Computed values

With r2SCAN meta-GGA, we obtain for BeAg2SnS4 (100) in #82 (film 14.1 angstroms in thickness) an ionization potential of 5.63 eV. Calculations on Pt2SeS2Te in #1 with rVV10 yield a cell volume per atom of 21.3 Å³/atom. With PBEsol+DMFT, we obtain for PdPbF6 (11-20) in #166 (film 3.7 angstroms in thickness) a calculated band gap of 2.20 eV. Calculations on CdHg2ZnS4 in #121 with Stillinger-Weber (force field) yield a second-order elastic constant C44 of 32.01 GPa, a ν (Hill average) of 0.324, a polycrystalline longitudinal elastic wave velocity vl of 4.063 km/s, a transverse elastic wave velocity in the polycrystal of 2.075 km/s and a θD from elastic constants of 241.0 K. With DFT-LDA, we obtain for a Ni substitutional on vanadium (Ni_V) in Zr2TiVN4 in #160 (1 of 4 replaced) (remark: doubtful: the cells may differ in a second way, such as a distortion that only some of them made, so their differences needn't come from the stated change) an electronic DOS in a window of about ±0.4 eV centered on the Fermi energy of 0.441 states/eV per atom. With PET-OMAD-S (machine-learned potential), we obtain for a neutral Se-on-S antisite defect (Se_S) (next to 6 Cd) in Cd7SnS2Se6 in #1 (32-atom supercell, elemental reference states) a formation energy of 0.13 eV. Calculations on a Hf substitutional on Sc (Hf_Sc) (site 2 of 3) in Sc6AlN7 in #71 (with 16.7% hafnium) with DFT (PBEsol) yield a calculated energy separation between the highest filled and lowest empty states of 0.000 eV. Calculations on ScIrCoIn in #216 with DFT (PBEsol) yield a formation enthalpy of -0.45 eV atom⁻¹.